With DFT (PBE), we obtain for a (1 0 0)-oriented surface of WHfO4 (space group #31) (4.5 Å thin film) a surface energy of 1.59 J/m2.